* La2 Ru1 [P42/mnm, no. 136]: r²SCAN density 6.54 g/cm^3, cohesive energy E_c 5.00 eV per atom, DOS(E_F) 0.392 per eV per atom
* B2 Ir5 Y2 [R-3m, no. 166]: r²SCAN density 14.31 g/cm^3, formation energy with respect to competing phases -11 meV/atom, cohesive energy E_c 7.06 eV per atom, DOS(E_F) 0.34 per eV per atom
* Hf2 N2 Te1 [P-3m1, no. 164]: r²SCAN density 10.42 g/cm^3, formation energy with respect to competing phases 13 meV/atom, cohesive energy E_c 6.58 eV per atom, DOS(E_F) 0.10 per eV per atom
* CuMn14S14I [I-4]: HSE density 3.46 g/cm^3, formation energy with respect to competing phases 32 meV/atom
* Cu24 Dy4 Na3 O32 Zn1 [I23, no. 197]: r2SCAN+U density 6.90 g/cm^3, formation energy with respect to competing phases 41 meV/atom, DOS(E_F) 0.11 per eV per atom
* Ti4CuGa11 [I4/mmm]: r²SCAN density 7.07 g/cm^3, formation energy with respect to competing phases 23 meV/atom, cohesive energy E_c 3.74 eV per atom, DOS(E_F) 0.33 per eV per atom
* Ag8 Au1 Ga7 Mg15 S32 Ti1 [P1, no. 1]: r2SCANh density 3.50 g/cm^3
* C3 Mg2 N7 Sc2 Zr6 [Cmmm, no. 65]: r²SCAN density 5.68 g/cm^3, formation energy with respect to competing phases 41 meV/atom, cohesive energy E_c 6.66 eV per atom, DOS(E_F) 0.10 per eV per atom